r2SCAN run on orthorhombic Cr2 Ge1 Mo1 (Ama2, orthorhombic), P = 9 GPa finished: mean atomic volume = 12.5 Å3/atom